Q: What does HSE06 give for Ac1 Rb1 Se2 in No. 194 (on the lattice of RbAcTe2)?
A: The lowest optical phonon at the zone centre (negative if imaginary) is 11.25 cm⁻¹.

Task: estimate the r2SCAN result for ordered HgS$_{0.25}$Se$_{0.5}$Te$_{0.25}$ in No. 156.
Answer: lowest optical phonon at the zone centre (negative if imaginary) 15.04 cm⁻¹